{"compound": "α-cristobalite SiO2(101) surface with 4.9 single silanol groups per nm²", "system": "band of the Si-O stretch of OH bonded to Si (mixed with the bend of OH bonded to Si; motion of the slab's own bonds; 9 modes per cell) at the reacting site before the step O-H* + Hf(OiPr)4 → O-Hf(OiPr)3* + iPrOH, 1.6 nm² supercell", "method": "DFT-PBEsol", "remark": "not checked against measurements; rough, from few k-points", "IR intensity per cell summed over both in-plane directions [km/mol]": 1100}